{"formula": "amorphous Al39Zn34Sn27 oxide", "xc": "r2SCAN+rVV10", "remark": "a learned potential made the glass", "gravimetric density [g/cm^3]": 5.125, "tensile modulus [GPa]": 129.287, "average cation CN": 4.878, "average bond distance [Å]": 1.953, "formation energy [eV per atom]": -2.275}
{"formula": "Sn20.8Ge8.5In4.8O65.9 glass", "xc": "r2SCAN+rVV10", "remark": "a learned potential made the glass", "specific mass [g/cm^3]": 6.25}
{"formula": "In14.8Sn8.5Zn8.5W5.2O63.1 glass", "xc": "r2SCAN+rVV10", "remark": "a learned potential made the glass", "specific mass [g/cm^3]": 6.54}
{"formula": "non-crystalline FeWHfP (atomic ratio Fe:W:Hf:P = 68:12:11:9)", "xc": "DFT (r2SCAN)", "remark": "a learned potential made the glass", "gravimetric density [g/cm^3]": 10.271, "mean number of nearest neighbours": 12.54, "average bond distance [Å]": 2.676, "formation energy [eV per atom]": 0.017}